Calculated properties

When a neutral S vacancy (next to 1 Mo and 2 Ta) in Ta2MoVS8 (space group Pmm2) (24-atom cell, from the pure elements) is calculated with LDA (remark: doubtful: it includes the strain energy of another functional's geometry), the formation enthalpy is 3.66 eV.
We ran HSE06 on a neutral V-on-La antisite in La2ZnVO6 (space group R-3) (30-atom cell, from the pure elements) and found that its formation enthalpy is 3.93 eV.
We ran rev-vdW-DF2 on a neutral Rh-on-Pt antisite in Sc2Rh4Pt2B (space group I4/mmm) (36-atom cell, from the pure elements) (remark: doubtful: it includes the strain energy of another functional's geometry) and found that its formation enthalpy is 0.50 eV.
When a neutral missing W atom (v_W) in hexagonal HfNb2WN4 (space group P-6m2) (32-atom cell, chemical potentials of the pure elements) is calculated with r²SCAN, the formation enthalpy is -1.07 eV.
When a neutral Li self-interstitial (Li_i) in cubic Li2CaGe (space group Fm-3m) (64-atom cell, chemical potentials of the pure elements) is calculated with GGA-PBEsol, the formation enthalpy is 2.52 eV.
We ran GGA-PBEsol on a neutral missing Ti atom (v_Ti) in tetragonal Mg2TiRh4In (space group P4/mmm) (32-atom cell, chemical potentials of the pure elements) and found that its formation enthalpy is 4.80 eV.
We ran optB88-vdW on a neutral missing Sb atom (v_Sb) (site 3 of 5) in monoclinic In5AlAsSb5 (space group Cm) (36-atom cell, chemical potentials of the pure elements) (remark: doubtful: it includes the strain energy of another functional's geometry) and found that its formation enthalpy is 2.26 eV.
We ran r²SCAN+rVV10 on a neutral Ge-on-Sn antisite in SnGeSe3 (space group P21/c) (40-atom cell, from the pure elements) and found that its formation enthalpy is 0.66 eV.
We ran r²SCAN+D3(BJ)-ATM on a neutral Ca self-interstitial (Ca_i) in orthorhombic Ca2Ag4Al5 (space group Fmmm) (33-atom cell, chemical potentials of the pure elements) and found that its formation enthalpy is 0.60 eV.
We ran HSE06 on a neutral missing Cd atom (v_Cd) (site 2 of 5) in rhombohedral Cd5Zn2S6Se (space group R3m) (42-atom cell, chemical potentials of the pure elements) (remark: doubtful: it includes the strain energy of another functional's geometry) and found that its formation enthalpy is 5.20 eV.
When a neutral Zn-on-Mg antisite (site 3 of 3) in Mg5ZnO6 (space group P4/mmm) (48-atom cell, from the pure elements) is calculated with MS1 (remark: doubtful: it includes the strain energy of another functional's geometry), the formation enthalpy is 3.13 eV.
When a neutral missing Ga atom (v_Ga) (13-fold site) in rhombohedral BaRhPd2Ga4 (space group R-3m) (32-atom cell, chemical potentials of the pure elements) is calculated with GGA-PBEsol, the formation enthalpy is 1.58 eV.
When a neutral missing Cs atom (v_Cs) (18-fold site) in orthorhombic Cs2Ga3 (space group Fmmm) (30-atom cell, Cs-rich growth conditions) is calculated with r²SCAN, the formation enthalpy is 0.45 eV.
We ran GGA-PBEsol on a neutral Sb-on-Ag antisite (Sb_Ag) (site 5 of 6) in orthorhombic Ag11CuSn3Sb (space group Pmm2) (32-atom cell, chemical potentials of the pure elements) and found that its formation enthalpy is 1.06 eV.
When a neutral missing Ba atom (v_Ba) in cubic Ba2IrO6 (space group Fm-3m) (72-atom cell, chemical potentials of the pure elements) is calculated with r²SCAN (remark: doubtful), the formation enthalpy is 8.91 eV.
When a neutral missing Au atom (v_Au) (8-fold site) in rhombohedral Mg4Au3Cu (space group R-3m) (32-atom cell, chemical potentials of the pure elements) is calculated with SOGGA (remark: doubtful: it includes the strain energy of another functional's geometry), the formation enthalpy is 1.17 eV.